When La(Zr)-Ta(Zr) in monoclinic zirconium oxide (charge +1, spin 1/2, about C1 symmetry, nucleus: Zr with 7 O at 2.01 to 2.71 Å, 2.71 Å from the atom with the most spin) is calculated with HSE06 (remark: hardly checked against measurements for such a metal; a lower, rearranged state exists; the isotropic part is numerically unsure by about 3 MHz; the isotropic part lacks core polarization), the a_iso(⁹¹Zr) is 9.15 MHz.
We ran PBEsol on HSE06 geometries on the point defect Co(Hf) in ordered Hf0.5Zr0.5O2 (Pc) (polar orthorhombic phase, Hf and Zr in alternate (001) planes, charge +1, spin 1, about C1 symmetry, nucleus: Zr with 7 O at 2.08 to 2.29 Å, 3.63 Å from the atom with the most spin) (remark: hardly checked against measurements for such a metal; a lower, rearranged state exists; the ground state is unsure; another electronic state than HSE06's; the isotropic part is numerically unsure by about 3 MHz; the isotropic part lacks core polarization) and found that its a_iso(⁹¹Zr) is -2.42 MHz.